Calculated properties

- InGaO3 II, uniaxial strain ε = -1.5% along [0001]: DFT (LDA) electron effective mass 0.19 m₀
- Al4P3As (space group P-4m2): AM05 enthalpy of formation -0.5 eV/atom
- In3NPAs (space group P3m1): PET-OMAD-S (machine-learned potential) (remark: without LO-TO splitting) maximum zone-center phonon frequency (no LO-TO splitting) 483 cm-1
- LaGaSc2O6 (space group R3), -1.2% (10-10) biaxial strain: DFT-PBE (remark: doubtful) electron effective mass 3.09 m₀
- Ti4Ga3Al (space group Pmmm): rSCAN D(E) averaged from about 0.2 eV below to about 0.2 eV above EF 0.672 states/eV per atom
- MoCo (space group P-6m2), lattice fixed to that of MoRu: DFT-PBEsol net magnetization 0.3 μB/atom
- Hg3Bi2 (space group P-3m1): PET-OMat-S (machine-learned potential) enthalpy of formation 0.1 eV/atom
- TaNbC (space group P3m1): PET-OMat-S (machine-learned potential) atomic volume 14 Å³ per atom
- YPbPI2 (space group P-6m2): PET-OMAD-S+D3(BJ) (machine-learned potential) (remark: without LO-TO splitting) maximum zone-center phonon frequency (no LO-TO splitting) 374 cm-1
- Gd2O3 (space group P-3m1), lattice fixed to that of La2O3: B3LYP net magnetization 2.8 μB/atom
- SbVSe4 (space group P-6m2): optB88-vdW D(E) averaged from about 0.2 eV below to about 0.2 eV above EF 0.445 states/eV per atom, near-EF spin polarization -24.76 %, highest spin moment of any atom 0.961 μB
- Ga2PSb (space group P-4m2), P-4m2 order with 33% unlike pairs: SevenNet-0 (machine-learned potential) atomic volume 25 Å³ per atom